Computed values

r2SCAN predicts that Sr2ScPd4Sn3 [P-4m2, #115] has a Drude plasma energy ħΩ_p of 3.42 eV, an rms electron group velocity at EF of 4.81 ×10⁵ m/s, a resistivity–mean free path product (ρλ) of 20.9 ×10⁻¹⁶ Ω m², a minimum unscreened plasma frequency of 2.07 eV, an ωp,max of 3.92 eV and a best-axis ρλ of 16.0 ×10⁻¹⁶ Ω m². r2SCAN predicts that TiNbSn [P63/mmc, #194] has a net spin moment of 0.00 μ_B/atom.